Simulation summary

| Compound | Space group | Case | Theory | Remark | Top optical phonon [cm⁻¹] |
|---|---|---|---|---|---|
| CdCu3Sn2O8 (cadmium copper tin oxide) | Imm2 | - | MACE-MPA-0 (machine-learned potential) | without LO-TO splitting | 623 |
| CuPt-ordered In2PAs | - | +1% strain along [0001], no Poisson relaxation | PET-OMAD-S (machine-learned potential) | without LO-TO splitting | 298 |